Simulation summary

Crystal	Symmetry	Case	Functional	Mean density of states in a window of roughly ±0.4 eV centred on EF [states/eV per atom]
Ca2MgAg3Al4	P-4m2	V_{Ag}^0 defect (5-fold site), simulation box of 30 atoms	mBEEF	0.501